gaseous GeMe3(CF3), name: trimethyl(trifluoromethyl)germane; ωB97M-V//ωB97X-D3(BJ) (remark: not checked against measurements; probably too low, as the hole spreads too widely); vertical IP: 10.78 eV
aniline adsorbed on bare tetragonal SrTiO3(001), SrO-ended, coverage 0.83 per nm², intact; r2SCAN+rVV10 (remark: the real surface's reconstruction is left out); energy cost of deforming the surface to its adsorbed geometry: 0.12 eV; adsorbate contribution to the deformation energy: 0.16 eV; adsorbate-surface interaction energy relative to the deformed fragments: -1.29 eV; nonlocal dispersion contribution to the adsorption energy: -0.35 eV
cleavage of AlH(CH3)I* into Al(CH3)I* and H* on the Al/Cu-terminated (101) surface of θ-phase CuAl2; harmonic transition-state theory on rev-vdW-DF2 (remark: this method missed its lab check on barriers); 200 °C forward rate constant, log10(k/s⁻¹): 11.1; 300 °C forward rate constant, log10(k/s⁻¹): 11.6; 400 °C forward rate constant, log10(k/s⁻¹): 11.9; log10 of the reverse reaction rate per site in s⁻¹ at unit coverages and 300 °C: 10.3; log10 of the reaction probability per gas-surface collision at 300 °C: 0.0
hydroxylated anatase TiO2(001), with 4.7 terminal OH per nm², F atom (bonded to Cl) of intact adsorbed ClF3, coverage 0.78 per nm²; PBEsol ΔSCF on r2SCAN+rVV10 geometries (remark: not checked against measurements; the real surface's full reconstruction is left out; partly dissociated, with a bond stretched by over 18%; less sure, as electrons probably drifted into a level that the hole pulls down); F 1s BE shift from the 3-atom average of F bonded to Cl in gas-phase ClF3: -3.64 eV
initially bare β-Si3N4(10-10) surface at an adsorbed H coverage of 1.5 nm⁻², 1.32 nm² cell; r2SCAN+rVV10 (remark: from a provisional projection); mean ICOHP of the intact N–Si back bonds before modification, for surface N bonded to 1 H of the added atoms: -10.63 eV; mean ICOHP of the intact N–Si back bonds after modification, for surface N bonded to 1 added H: -8.65 eV
adsorbate-free Co(0001), surface Co atom (bonded to 9 Co, and to C of the adsorbate; 0.1 Å above the adsorbate-free surface's top heavy atom; one of 3 alike) beside reacted COS (split into CO (on Co) and S (on Co)), coverage 1.19 per nm²; PBEsol ΔSCF on r2SCAN+rVV10 geometries (remark: its lab check passed, but had no case like this; its calibration, in a metal, may not carry over; other products may be lower; about the mean of a spin-split line); E_B(Co 2p3/2) (E_F = 0, calibrated to one experimental line): 778.21 eV
Ta at the Σ11 [1-10] symmetric tilt grain boundary with (332) boundary plane in fcc Cu, 0.83 solute atoms per nm²; r2SCAN (remark: this method missed its lab check); most negative segregation energy among the sites, from the most stable site in bulk Cu (negative = attractive): -0.42 eV
diffusion of the pair of substitutional Ru and a vacancy on Al sites along the Σ3 (111)[1-10] symmetric tilt grain boundary in CsCl-type RhAl; RPBE (remark: not checked against measurements; the defect's lowest form includes an antisite, and might come apart; a path might leave an antisite behind; not relaxed in its magnetic state; a lower path may exist); activation energy for migration along [1-10]: 1.87 eV; activation energy for migration along [11-2]: 1.87 eV; lowest activation energy for migration along the boundary minus that in the bulk: -1.09 eV; migration barrier in the easiest direction minus the bulk's, plus the segregation energy: -2.43 eV
cubic ordered AlSb0.125As0.875 in F-43m, no. 216, Bi replacing Sb, an ordered alloy, with chemical potentials relative to the elements of 0 eV for Bi and 0 eV for Sb; r2SCAN with HSE06 band edges (remark: the defect may not keep this charge in a larger cell; not checked against measurements); formation energy (charge +2, Fermi level at VBM): 1.20 eV; formation energy (charge +1, Fermi level at VBM): 0.86 eV
reaction MoHCp(CO)3* → MoHCp(CO)2* + CO* on Mo(110) precovered with 9.1 NH per nm², 1.75 nm² cell; harmonic transition-state theory on RPBE//rev-vdW-DF2 (remark: the layer has a lower arrangement that the search missed; may be too fast, as any rise to the separated fragments isn't counted); log10(reaction probability per collision from the gas) at 300 °C, site blocking by the layer ignored: -0.2
reaction Ru(cymene)(tmm)* → Ru(cyclo[C(C(CH3)2)CHCHC(CH3)CHCH])(tmm)* + H* on Ru(0001) precovered with 7.5 O per nm², 1.59 nm² cell, cymene: p-cymene, tmm: trimethylenemethane; r2SCAN+rVV10//rev-vdW-DF2 (remark: the same calculation in rev-vdW-DF2 missed its lab check on clean surfaces' barriers; the barrier may be too high, as the path starts above the reactants' lowest state; any barrier to entering the layer is left out); E_TS − E(gas-phase reactant): -0.73 eV
GaSb:Ge (F-43m, N_Ge = 2.7×10²⁰ cm⁻³, 1.56% of Sb sites), periodic array of neutral dopants, at the undoped r2SCAN+rVV10 lattice, no spin-orbit coupling; LAK on r2SCAN geometries (remark: not checked against measurements); hole–dopant scattering potential (rms matrix element × cell volume) for states 0.45 Å⁻¹ apart and 0.22 eV from the band edge: 36 eV Å³
polar Pca2_1 Hf0.5Zr0.5O2(111) slab between the (0001) faces of two ruthenium electrodes shorted together, 6 cation planes thick, ordered alloy, hcp Ru strained to fit the film, abrupt single-domain model, polarization counted from cubic fluorite, with V in place of all the outermost cations and 1/2 O added for each outermost cation at its top interface; PBEsol with a finer k-mesh on r2SCAN+rVV10 geometries (remark: not checked against measurements); energy asymmetry between the polar states, E(P_up) − E(P_down): -0.46 J/m²
Ga vacancy near the interface of coherently strained Al0.5Ga0.5N on GaN(0001), 1.0 Å into the Al0.5Ga0.5N from interface 2, the N face, (000-1), of GaN against Al0.5Ga0.5N, at a site bonded to 4 N; HSE06 (remark: one site in one model; this method missed its lab check); vertical transition level relative to the valence band maximum of GaN, q = -2 → -3: 2.85 eV; lattice relaxation energy following the vertical -2 → -3 transition: 0.77 eV; vertical transition level relative to the valence band maximum of GaN, q = -3 → -2: 1.50 eV; lattice relaxation energy following the vertical -3 → -2 transition: 0.57 eV; ΔQ (-2/-3): 1.5 amu^½ Å
isolated Sn adatom on an unsupported 1T-PtSe2 monolayer; rev-vdW-DF2; preferred charge state when the Fermi level lies at the middle of the band gap: 0.00 e
hexagonal AlTi2C in P63/mmc, no. 194, Cd replacing C; RPBE on r2SCAN geometries (remark: not checked against measurements); solution energy of Cd relative to bulk Cd and diamond: 7.83 eV